h-BN-like bulk Al0.67Sc0.33N (layers kept flat) with 4.17% cation-site Ca and 4.17% anion-site O substitution, relaxed lattice parameters and positions (zero stress), one Al30Sc16Ca2N46O2 SQS, no configurational averaging | HSE06 on r2SCAN+rVV10 geometries (remark: this method missed its lab check) | computed band gap (counting any defect levels): 2.74 eV
H3O⁺-assisted HF attack on SiH3–NHSiH3 (molecular model of hydrogen-rich SiN_x or polysilazane) in water with cleavage of the Si–N bond, 3 more waters included explicitly, 1 mol dm⁻³ etchant with its components already associated, proceeds associatively | PBE0-D3(BJ)/SMD//B3LYP-D4 (remark: this method missed its lab check; the change with temperature is unreliable; ωB97M-V's Si-N barriers are far below those from measured etch rates) | log10 of the Eyring rate per bond in s⁻¹ (80 °C, 1 mol/L of preassociated etchant): 6.8
CH3NH2(a) → CH3(a) + NH2(a), NiAl(110), Al/Ni termination | harmonic transition-state theory on rev-vdW-DF2 (remark: this method missed its lab check on barriers) | log10 of the forward rate constant in s⁻¹ (200 °C): -7.2 | log10 of the forward rate constant in s⁻¹ (300 °C): -3.3 | log10 of the forward rate constant in s⁻¹ (400 °C): -0.6 | log10 of the backward rate constant in s⁻¹ (300 °C, per site at unit coverages): -0.9 | log10 of the reaction probability per collision from the gas (300 °C): -11.1
amorphous form of InGaZnO4, O atom (bonded to 3 In and 1 Ga; 3.82 Å from the defect) at interstitial H (charge +1; as a hydroxyl; nearest metals Zn at 2.2 Å, Ga at 2.3 Å, In at 2.4 Å, In at 2.6 Å and Zn at 2.7 Å) | r²SCAN (remark: not checked against measurements; a learned potential made the glass; without the cell's charged background, about 0.2 eV higher per unit of positive charge; with the core hole its sign may differ) | initial-state O 1s binding-energy shift (relative to its element's mean in the defect-free film): 0.10 eV | initial-state O 1s binding-energy shift (relative to the same atom without the defect): 0.11 eV
amorphous SiO2 surface bearing 4.1 OH groups per nm², reaction [C2H3O2]* + Hf(OtBu)4 → OtBu* + [C2H3O2]Hf(OtBu)3 (Hf(OtBu)4 = tetrakis(tert-butoxo)hafnium) at a full inhibitor layer of acetic acid (bound by AcOH + OH* → C2H3O2* + H2O; 3.4 per nm²), lateral cell area: 1.45 nm² | HSE06-D3(BJ)//r2SCAN+rVV10 (remark: not checked against measurements; an unconfirmed saddle; one patch of a glass that a learned potential made; the slab has a lower form) | transition-state energy (relative to the separated reactants): 0.14 eV | activation barrier (from the adsorbed state): 1.32 eV
reaction 7 AlH3(N(CH3)3)(g) + Ti(CH3)Cl3(g) → Al3Ti(s) + AlH2(CH3)(g) + 3 AlH2Cl(g) + 7 N(CH3)3(g) + 13/2 H2(g) | RPBE//rev-vdW-DF2 (remark: this method missed its lab check, putting depositions too far uphill) | electronic reaction energy: 0.75 eV | reaction free energy with each gas at 1 bar (200 °C): -5.73 eV | reaction free energy with each gas at 1 bar (300 °C): -6.96 eV | reaction free energy with each gas at 1 bar (400 °C): -8.19 eV
copper (Cu) [Fm-3m], Cu-site S impurity at the edge dislocation (b = 1/2⟨110⟩), 1/2⟨110⟩(111) slip system, dislocation line along ⟨112⟩, one defect every 8.7 Å along the dislocation | GGA-PBEsol | distance from S to its nearest atom (at the core): 2.36 Å | Löwdin charge of S (at the core): -0.66 e | distance of its best site from the core's centre: 3.7 Å | excess Voronoi volume of its best site in the clean core: -2.4 %
gas-phase dissociation WOCl4(OMe2) → WCl4(OMe2) + O | B2GP-PLYP-D3(BJ)//ωB97X-D3(BJ) (remark: not checked against measurements) | bond dissociation energy at 0 K: 6.30 eV